SevenNet-0 (machine-learned potential) run on Al3InO6 (R3, No. 146) finished: lowest optical phonon at the zone centre (negative if imaginary) = 164.8 cm⁻¹
r2SCAN0 run on GaBAs2 (R3m, No. 160) finished: theoretical band gap = 1.70 eV